DFT results

| crystal | space group | theory | average volume per atom [A^3/atom] |
|---|---|---|---|
| LiScSe$_2$ | P$\bar{4}$2$_1$m, No. 113 | DFT-r2SCAN | 21.1 |
| AuIn$_2$Pd$_8$ | Immm, No. 71 | DFT-PBEsol | 16.2 |